Crystal & Space group & Theory & Volume [Å³ per atom] \\
\hline
tetragonal LiNa$_2$SbS$_4$ & P-42m, no. 111 & PET-OMat-S (machine-learned potential) & 37 \\